Calculated properties

Calculations on dipotassium dimolybdate (K₂Mo₂O₇) (space group P-1) (at a temperature of 300 K) with r2SCAN meta-GGA yield a lattice thermal conductivity κ_L of 0.92 W/m·K, a κ_lat without phonon-isotope scattering of 0.92 W/m·K, a lattice thermal conductivity κ_L for 100 nm grains of 0.86 W/m·K, a lattice thermal diffusivity of 0.46 mm²/s, a C_V per unit volume of 1.99 MJ/(m³ K) and an anharmonic linewidth/frequency (heat-capacity-weighted, %) of 5.4.
With r2SCAN meta-GGA, we obtain for Y2SiO4(CO3) (space group P-1) a root-mean-square displacement of yttrium atoms along a at 298 K of 0.067 Å, an rms displacement u_rms of Y along [010] at T = 298 K of 0.073 Å, an rms vibrational amplitude of yttrium in the c direction at 298 K of 0.065 Å, a root-mean-square displacement of silicon atoms along a at 298 K of 0.058 Å, an rms displacement u_rms of Si along [010] at T = 298 K of 0.060 Å and an rms vibrational amplitude of silicon in the c direction at 298 K of 0.062 Å.
Calculations on BaAgScSe2S (space group Cmcm) with r2SCAN meta-GGA (remark: without LO-TO splitting) yield a highest phonon wavenumber at q = 0 (without LO–TO splitting) of 282 1/cm.
With r2SCAN meta-GGA, we obtain for BaNpO₄(OH)·H₂O (space group P-1) a constant-volume specific heat capacity at 298 K of 0.387 J/g·K.
Calculations on p-type conduction in TeSO₄ (space group Ima2) with r²SCAN with spin–orbit coupling yield a 900 K Seebeck coefficient when doped to 1e+18 carriers per cubic centimeter of 804 μV/K, a 900 K Seebeck coefficient when doped to 1e+19 carriers per cubic centimeter of 606 μV/K, a 900 K Seebeck coefficient when doped to 1e+20 carriers per cubic centimeter of 407 μV/K and a 900 K Seebeck coefficient when doped to 1e+21 carriers per cubic centimeter of 206 μV/K.
Calculations on InHfTaO₆ (space group P-31c) (at a temperature of 600 K) with r2SCAN meta-GGA yield a median MFP of heat-carrying phonons of 30 nm, a median phonon group velocity (heat-carrying modes) of 2.7 km/s and a median phonon scattering time for heat-carrying modes of 7.6 ps.
With r²SCAN+rVV10, we obtain for vanadyl arsenate (VO(AsO₄)) (space group P2₁/c) (at a temperature of 300 K) a cubic anharmonic force as a percentage of the harmonic force at classical thermal displacements of 15, a Γ_4ph as a percentage of Γ_total for heat-carrying phonons of 10 and an off-diagonal contribution to lattice thermal conductivity in percent of 6.
Calculations on P2Te2O9 (space group Cc) with r2SCAN meta-GGA yield a phonon cutoff frequency of 1140 1/cm, a maximum longitudinal phonon frequency at the Gamma point of 1138 1/cm, a ⟨ω_ph⟩ of 458 1/cm, a θ_D (from mean phonon frequency) of 879 K, a maximum phonon gap of 158 1/cm and a ZPE of 85.2 meV/atom.
With r2SCAN meta-GGA, we obtain for Sc2VO4(AsO4) (space group I-4m2) an elastic tensor component C11 of 276 GPa, an elastic tensor component C12 of 70.6 GPa, an elastic tensor component C13 of 114 GPa, an elastic tensor component C33 of 345 GPa, an elastic tensor component C44 of 55.7 GPa and an elastic tensor component C66 of 36.1 GPa.
Calculations on Ca₂La₂MgTi₃O₁₂ (space group P1) with r2SCAN meta-GGA (remark: signs depend on the cell's orientation) yield a piezoelectric stress coefficient e11 of 2.65 C/m², a piezoelectric stress coefficient e12 of 4.35 C/m², a piezoelectric stress coefficient e13 of 1.34 C/m², a piezoelectric stress coefficient e14 of 1.24 C/m², a piezoelectric stress coefficient e15 of -0.41 C/m² and a piezoelectric stress coefficient e16 of 0.20 C/m².
With r2SCAN meta-GGA, we obtain for Rb₂PdF₄ (space group P4/mmm) a phonon cutoff frequency of 553 1/cm, a maximum longitudinal phonon frequency at the Gamma point of 552 1/cm, a ⟨ω_ph⟩ of 204 1/cm, a θ_D (from mean phonon frequency) of 391 K, a maximum phonon gap of 172 1/cm and a ZPE of 37.9 meV/atom.
Calculations on In3S4 (space group Fd-3m) with r2SCAN meta-GGA yield a median phonon energy weighted by contribution to the resistivity at 77 K of 6.4 meV.